First-principles data

Formula, Space group, System, Theory, Remark, Result
Ti6TaCo5, Immm, -, r²SCAN, doubtful, V/N 13.9 A^3/atom
Y8S7, I4/mmm, "neutral yttrium vacancy (site 3 of 3), 30-atom supercell", r²SCAN, -, average outward relaxation of the first-neighbor shell around the defect -0.017 Å; largest displacement of a host atom 0.102 Å
strontium magnesium molybdate, P-1, "substitutional chlorine on the oxygen site (site 1 of 3), 1 out of 24", DD-RSH-CAM, doubtful, net μ_spin per cell 1 μ_B
Zn2SeTe, Pmm2, "substitutional phosphorus on the selenium site (site 2 of 2), 1 out of 6", LDA, doubtful: it includes the strain energy of another functional's geometry, substitution energy E_sub 1.69 eV